DFT results

wurtzite GaN in P63mc, interstitial Li, charge +1, C3v symmetry by RPBE at r²SCAN's lattice -> average distance between the defect Li atom and 3 neighboring N atoms 1.958 Å